Simulation summary

Q: What does rev-vdW-DF2 give for ordered NbW₀.₅Mo₀.₅S₄ in Pmm2 ((010) in-plane biaxial strain of +2%)?
A: The calculated bandgap is 0.0 eV.

Task: estimate the GGA-PBEsol result for CrHfSb₂ in P3̄m1 ((0001) in-plane biaxial strain of +1%).
Answer: magnetization M 0.0 μB per atom

Task: estimate the WC result for ordered Cs₀.₅Rb₀.₅AgF₃ in P4/mmm (ordering with P4/mmm symmetry, 33% of pairs unlike) (remark: doubtful: the cells may differ in a second way, such as a distortion that only some of them made, so their differences needn't come from the stated change).
Answer: density of states N(E) averaged over approximately EF ± 0.4 eV 0.276 states/eV per atom

Task: estimate the GGA-PBEsol result for NbVO₄ in I4̄m2 ((100) in-plane biaxial strain of +1%).
Answer: calculated bandgap 0.0 eV